We ran r²SCAN on the (11-20) surface of CuPbF6 (R-3) (10.8 Å film) and found that its electron affinity χ is 7.61 eV. When the (010) surface of Ga2S2Te (Cc) (10.4 Å film) is calculated with LDA, the electron affinity χ is 4.74 eV. We ran GGA-PBEsol on the (101) surface of Zr2TiO6 (P42/mnm) (8.5 Å film) and found that its electron affinity χ is 4.16 eV. We ran r²SCAN+D3(BJ)-ATM on the (010) AlAsGa2Se3 surface (Cm) (3.9 Å film) and found that its electron affinity χ is 3.33 eV. When the (100) BaF4H2O2Te surface (Pmn21) (4.1 Å film) is calculated with rMS-RPBEl, the electron affinity χ is 1.26 eV. When the (11-20) Mg2Pb3S4Se surface (R-3m) (8.0 Å film) is calculated with LAK (remark: doubtful: the cells may differ in a second way, such as a distortion that only some of them made, so their differences needn't come from the stated change), the electron affinity χ is 3.02 eV. When a Se substitutional on S (3-fold site) in a sheet of S3Sc2 (1 in 21) is calculated with r²SCAN, the electron affinity χ is 4.98 eV. We ran HISS on the (001) NiO5Ti2 surface (Cmcm) (9.8 Å film) and found that its electron affinity χ is 2.76 eV. When the (11-20) ordered In0.5Ga0.5P surface (P3m1) (6.0 Å film) is calculated with HSE06@PBE, the electron affinity χ is 4.18 eV. When the (100) ordered Mg0.75Zn0.25O surface (P4/nmm) (4.5 Å film) is calculated with HSE, the electron affinity χ is 3.10 eV. We ran LDA on a sheet of PtSe2 and found that its electron affinity χ is 4.67 eV. When the (101) Cl4K2O2Os surface (I4/mmm) (10.8 Å film) is calculated with LDA, the electron affinity χ is 4.49 eV. When the (010) surface of La2CoPtO6 (P21/c) (5.8 Å film) is calculated with GGA-PBEsol, the electron affinity χ is 4.47 eV. We ran r²SCAN on the (100) GaN4PZn2 surface (I-4) (8.9 Å film) and found that its electron affinity χ is 5.35 eV. When the (010) CrF4Na2 surface (P21/c) (18.7 Å film) is calculated with HSE, the electron affinity χ is 1.03 eV. When the (001) Li2O surface (P42/mnm) (4.6 Å film) is calculated with HSE, the electron affinity χ is 1.71 eV.